Simulation summary

According to transition-state theory on optB88-vdW//r²SCAN+rVV10, the reaction O-[C6H15Si]* + Hf(NMe2)4 → O-Hf(NMe2)3* + [C6H15Si]NMe2 (Hf(NMe2)4 = tetrakis(dimethylamido)hafnium) at a full inhibitor layer of butyl(dimethylamino)dimethylsilane (bound by SiMe2(nBu)(NMe2) + H* → SiC6H15* + C2H7N; 2.5 per nm²), less one molecule per cell, on a-HfO2 with a surface OH coverage of 6.7 per nm² (A = 1.19 nm², P = 10 Pa) (remark: not checked against measurements; from a constrained structure, not a true saddle; one patch of a glass that a learned potential made; with estimated vibrations) has a log10 of the rate constant of the reaction from the adsorbed state in s⁻¹ (250 °C) of -5.3.